Calculated properties

Q: What does r²SCAN give for Zr substituting for Ti (next to 12 Co, 2 Ta and 2 Ti) in Ti3TaCo8 (P-4m2) (1 in 6) (remark: doubtful)?
A: The D(E) averaged from about 0.4 eV below to about 0.4 eV above E_F is 1.089 states/eV per atom, the DOS spin polarization near E_F is -18.41 %, the total magnetization of the cell is 18.03 Bohr magnetons and the highest spin moment of any atom is 1.539 Bohr magnetons.

Task: estimate the EV93 result for monoclinic SbSeCl (P21/m).
Answer: effective mass of electrons 0.37 mₑ

Q: What does vdW-DF-cx give for monoclinic Li3Ag3Au5 (Cm)?
A: The D(E) averaged from about 0.4 eV below to about 0.4 eV above E_F is 0.255 states/eV per atom.

Q: What does GGA-PBEsol give for VCr7C4O4 (Cm) (remark: doubtful)?
A: The ΔE_f is -0.8 eV atom⁻¹.